DFT results

Mo(110) with one Mo atom 4.4 Å below the surface replaced by Zr was studied in BEEF-vdW on rescaled rev-vdW-DF2 geometries (remark: the same calculation in rev-vdW-DF2 missed its lab check on pure metals), where its substitutional formation energy E_form (Zr supplied by solid zirconium, Mo removed to solid molybdenum) equals -0.23 eV.

the dissociation of adsorbed AlBr3 into adsorbed AlBr2 and Br on W(110) was studied in RPBE//rev-vdW-DF2 (remark: this method puts whole depositions too far uphill; a pose with a barely broken bond is lower; a bond is so stretched that an adsorbate may be little more than its pieces), where its reaction energy E_rxn, non-interacting separate adsorbates equals -0.78 eV.

A surface Al atom (bonded to 2 F and O, and to F of the adsorbate; 0.2 Å below the adsorbate-free surface's top heavy atom) beside intact adsorbed BF3 on non-crystalline Al2O3 carrying 7.2 fluorine atoms per nm² of surface (0.90 nm⁻² coverage) was studied in PBEsol ΔSCF on r2SCAN+rVV10 geometries (remark: its lab check passed, but had no case like this; one small patch, and a learned potential made the glass; the surface is metastable, as it has a lower form; its calibration, in a metal, may not carry over; a bond of the surface opens), where its Al 2p3/2 XPS peak position on a binding-energy scale zeroed at the adsorbate-free surface's vacuum level and calibrated with one measured line equals 81.07 eV.

gaseous W(N(CH3)2)Cl5 was studied in ωB97X-D3(BJ), where its μ_tot equals 5.83 D.

Within harmonic transition-state theory on RPBE//rev-vdW-DF2, the reaction Ti(cyclo[CCHCHCHCH])(Cp)* → Ti(Cp)* + cyclo[CCHCHCHCH]* on Si-terminated C54-TiSi2(111) (remark: the surface itself rearranges) is found to have a log10 of the reverse rate constant in s⁻¹ at 300 °C, per site at unit coverages of 5.4.

triclinic Lu4B3C4 in P-1, #2 (r²SCAN geometry, a < b < c setting) was studied in HSE06 + Boltzmann transport with a constant mean free path (remark: not checked against measurements), where its three-axis average of the transverse orbital MR at a field-mean free path product of 100 T nm equals 1.1 %, its three-axis average of the transverse orbital MR at a field-mean free path product of 1000 T nm equals 41 %, its longitudinal orbital magnetoresistance Δρ/ρ at Bℓ = 100 T nm, averaged over three axes equals 0.59 % and its longitudinal orbital magnetoresistance Δρ/ρ at Bℓ = 1000 T nm, averaged over three axes equals 18 %.

a vacant N site near the interface of SiO2 on Si3N4 (site in the amorphous Si3N4 film, 5.0 Å off interface 2, CN = 3 (Si)) was studied in HSE06 (remark: one site in one model; shallow levels aren't counted), where its q(E_F = E_VBM), a-Si3N4 equals 1 e and its stable charge state at the CBM of amorphous Si3N4 equals -2 e.

Within r2SCAN ΔSCF on r2SCAN+rVV10 geometries, an F atom (bonded to C, and to Hf of the surface) of intact adsorbed CHF3 on amorphous HfO2 bearing 6.7 OH groups per square nanometer (0.84 nm⁻² coverage) (remark: not checked against measurements; one small patch, and a learned potential made the glass) is found to have a F 1s binding energy minus that of F bonded to C in gaseous CHF3 of -1.42 eV, a F 1s initial-state shift vs. C-bound F in CHF3(g) of 0.30 eV and a screening term in ΔE_B(F 1s) relative to C-bound F in CHF3(g) of -1.72 eV.